Computed values

Compound & Case & Method & Remark & Result \\
\hline
clean tungsten (110) surface & reaction Ru(acac)3 → C15H20O6Ru* + H* (by C-H scission; Ru(acac)3 = tris(acetylacetonato)ruthenium), 1.48 nm² cell, gas at 10 Pa & transition-state theory on rev-vdW-DF2//r2SCAN+rVV10 & this method missed its lab check on sticking probabilities; a lower path may exist; crowded by its periodic images & log10 of the reverse rate constant in s⁻¹ (250 °C) 3.5; log10 of the reaction probability per collision (250 °C) 0.0 \\
clean copper (111) surface & reaction C2F3O2* + H2O → CF3COOH + OH* at a full inhibitor layer of CF3COOH (bound by CF3COOH → C2O2F3* + ½ H2; 6.1 per nm²), 1.48 nm² cell, gas at 10 Pa & transition-state theory on rev-vdW-DF2//r2SCAN+rVV10 & r2SCAN+rVV10 missed its lab check on layers' densities and losses & log10 of the reverse rate constant in s⁻¹ (250 °C) 10.6; Arrhenius activation energy of desorption of the gaseous product (250 °C) 0.63 eV; log10 of the rate constant of desorption of the gaseous product in s⁻¹ (250 °C) 12.8; log10 of the reaction probability per collision (250 °C) -4.4 \\
non-crystalline Al2O3 with 7.2 surface OH groups per square nanometer & reaction O-H* + MoO2(acac)2 → O-MoO2(acac)* + Hacac (MoO2(acac)2 = bis(acetylacetonato)dioxomolybdenum) at a full inhibitor layer of acetylacetone (enol) (bound by Hacac + OH* → C5H7O2* + H2O; 3.6 per nm²), 1.11 nm² cell, gas at 10 Pa & transition-state theory on r2SCAN+rVV10 & not checked against measurements; one patch of a glass that a learned potential made; the slab has a lower form; with estimated vibrations & log10 of the reverse rate constant in s⁻¹ (250 °C) -5.6; log10 of the reaction probability per collision (250 °C) -25.0 \\
non-crystalline HfO2 with 6.7 surface OH groups per square nanometer & reaction Hf(NEtMe)4 → HfC12H32N4(H)* (in which the surface's O-H bond parts, with what it took from the surface in brackets; Hf(NEtMe)4 = tetrakis(ethylmethylamido)hafnium) at a full inhibitor layer of ethanol (bound by EtOH + OH* → C2H5O* + H2O; 5.9 per nm²), less one molecule per cell,, 1.19 nm² cell, gas at 10 Pa & transition-state theory on ωB97M-V//r2SCAN+rVV10 & not checked against measurements; a product has no bond to the surface, and might desorb; an unconfirmed saddle; one patch of a glass that a learned potential made; with estimated vibrations & log10 of the reverse rate constant in s⁻¹ (250 °C) 12.8 \\
clean ruthenium (0001) surface & reaction Ru(cymene)(chd) → C16H21Ru* + H* (by C-H scission; Ru(cymene)(chd) = (1,3-cyclohexadiene)(p-cymene)ruthenium) at a full inhibitor layer of bis(dimethylamino)dimethylsilane (bound by SiMe2(NMe2)2 → SiC6H17N2* + ½ H2; 1.9 per nm²), less one molecule per cell,, 1.57 nm² cell, gas at 10 Pa & transition-state theory on r2SCAN+rVV10 & not checked against measurements; a spectator ligand has slipped on or left its metal; from a constrained structure, not a true saddle; the top may be a constrained point on the way into the layer; with estimated vibrations & log10 of the reverse rate constant in s⁻¹ (250 °C) 1.2 \\
a-Si3N4 (F: 4.3 nm⁻², NH: 4.3 nm⁻²) & reaction Ru(PhEt)(Et-chd) → Ru(PhEt)* + Et-chd (Ru(PhEt)(Et-chd) = (1-ethyl-1,4-cyclohexadiene)(ethylbenzene)ruthenium), 1.16 nm² cell, gas at 10 Pa & transition-state theory on ωB97M-V//r2SCAN+rVV10 & r2SCAN+rVV10 missed its lab check on sticking probabilities; a higher saddle may lie on the way; a lower path may exist; an approximate top, which may be no true saddle; its edge-sharing tetrahedra may be unusually reactive; one patch of a glass that a learned potential made; the slab has a lower form & log10 of the reverse rate constant in s⁻¹ (250 °C) 0.3; log10 of the reaction probability per collision (250 °C) -15.2 \\
TiN(100) (clean surface) & reaction [C2H5S]* + Mo(CO)6 → [C2H5S]Mo(CO)5* + CO at a full inhibitor layer of ethanethiol (bound by EtSH → C2H5S* + ½ H2; 5.0 per nm²), less one molecule per cell,, 1.78 nm² cell, gas at 10 Pa & transition-state theory on r2SCAN+rVV10 & not checked against measurements; other bonds change too; with estimated vibrations & log10 of the reverse rate constant in s⁻¹ (250 °C) 10.0 \\
Si(110), with one H on each top Si atom & reaction Si-H* + RuO4 → Si-(RuO4·H)*, 1.25 nm² cell, gas at 10 Pa & transition-state theory on rev-vdW-DF2//r2SCAN+rVV10 & this method missed its lab check on sticking probabilities; a lower path may exist; a lower, reacted state exists & log10 of the reverse rate constant in s⁻¹ (250 °C) -8.5; log10 of the reaction probability per collision (250 °C) -1.8 \\
clean molybdenum (110) surface & reaction Mo(CO)6 → Mo(CO)5* + CO* at a full inhibitor layer of iodoethane (bound by EtI → C2H5* + I*; 2.6 per nm²), less one molecule per cell,, 1.54 nm² cell, gas at 10 Pa & transition-state theory on r2SCAN+rVV10 & not checked against measurements; from a constrained structure, not a true saddle; other bonds change too; the inhibitors move aside, over an unknown barrier; the rate leaves out the wait in a deeper state, so may be far too fast; the top is only an upper limit; the top may be a constrained point on the way into the layer; with estimated vibrations & log10 of the reverse rate constant in s⁻¹ (250 °C) -13.4; log10 of the reaction probability per collision (250 °C) 0.0 \\
clean (010) surface of orthorhombic NiSi (Pnma, b < a and b < c) & reaction Ru(dmbd)(CO)3 → C9H9O3Ru* + H* (by C-H scission; Ru(dmbd)(CO)3 = tricarbonyl(2,3-dimethylbutadiene)ruthenium), 1.13 nm² cell, gas at 10 Pa & transition-state theory on r2SCAN+rVV10 & this method missed its lab check on sticking probabilities; a lower path may exist; a lower, reacted state exists; the slab has a lower form & log10 of the reverse rate constant in s⁻¹ (250 °C) 3.4; log10 of the reaction probability per collision (250 °C) 0.0 \\
hydroxylated (0001) surface of hexagonal La2O3 with 10.0 OH groups per nm² & reaction MoCl5 → MoCl4* + Cl*, 1.20 nm² cell, gas at 10 Pa & transition-state theory on HSE06-D3(BJ)//r2SCAN+rVV10 & r2SCAN+rVV10 missed its lab check on sticking probabilities; a higher saddle may lie on the way; a lower path may exist; other bonds change too; the slab has a lower form; the surface has many forms, and lower ones may exist & log10 of the reverse rate constant in s⁻¹ (250 °C) 9.4 \\
bare (001) face of TiSi2 in the C54 structure (Strukturbericht notation) & reaction C6H9* + H2 → hexyne + H* at a full inhibitor layer of 3-hexyne (bound by hexyne → C6H9* + H*; 2.6 per nm²), 1.57 nm² cell, gas at 10 Pa & transition-state theory on optB88-vdW//r2SCAN+rVV10 & r2SCAN+rVV10 missed its lab check on layers' densities and losses; other bonds change too; the slab has a lower form & log10 of the reverse rate constant in s⁻¹ (250 °C) 5.6; Arrhenius activation energy of desorption of the gaseous product (250 °C) 2.00 eV; log10 of the rate constant of desorption of the gaseous product in s⁻¹ (250 °C) 0.8 \\
Cu2O(100) with 5.6 bridging OH per nm² (a model of copper's native oxide), carrying the product of O-H* + RuCpEt(CO)2 → O-RuEt(CO)2* + CpH & reaction RuEt(CO)2* + H2 → RuH(CO)2* + C2H6, 1.43 nm² cell, gas at 10 Pa & transition-state theory on rev-vdW-DF2//r2SCAN+rVV10 & not checked against measurements; a higher saddle may lie on the way; its electronic state is in doubt; the path was followed in a higher electronic state; the precursor's own reaction is doubtful & log10 of the reverse rate constant in s⁻¹ (250 °C) 4.8 \\
bare Co(0001) & reaction CoCp2 → C10H9Co* + H* (by C-H scission; CoCp2 = bis(cyclopentadienyl)cobalt) at a full inhibitor layer of acetic acid (bound by AcOH → C2H3O2* + ½ H2; 6.8 per nm²), less one molecule per cell,, 1.47 nm² cell, gas at 10 Pa & transition-state theory on optB88-vdW//r2SCAN+rVV10 & not checked against measurements; the inhibitors move aside, over an unknown barrier; with estimated vibrations & log10 of the reverse rate constant in s⁻¹ (250 °C) 8.7; log10 of the reaction probability per collision (250 °C) -9.1 \\
clean platinum (111) surface & reaction C2H3O2* + H2 → AcOH + H* at a full inhibitor layer of acetic acid (bound by AcOH → C2H3O2* + ½ H2; 7.2 per nm²), 1.67 nm² cell, gas at 10 Pa & transition-state theory on rev-vdW-DF2//r2SCAN+rVV10 & r2SCAN+rVV10 missed its lab check on layers' densities and losses & log10 of the reverse rate constant in s⁻¹ (250 °C) 5.4; log10 of the reaction probability per collision (250 °C) -4.7 \\